crystal	space group	system	method	ΔV/V [%]
Eu2SiN2O2	P-3m1	at 2 GPa	PBEsol	-1.903
CdGa4Bi4Se	R3m	at 6 GPa	r2SCAN	-10.16
NbIrGa5	P4/mmm, tetragonal	at 5 GPa	r2SCAN	-3.310
Mg2Ge5ZnO8	P4mm, tetragonal	at 0.5 GPa	r²SCAN+rVV10	-1.440
Nb3Si2	P4/mbm, tetragonal	at 15 GPa	r2SCAN	-6.266
C2ZnN2	I-42d, tetragonal	at 4 GPa	HSE06+D3	-29.57
Cr5Ir	P4/mmm, tetragonal	at 2 GPa	PBEsol	-0.704
In2Ga5PSb6	R3m, rhombohedral	at 1 GPa	r2SCAN	-1.824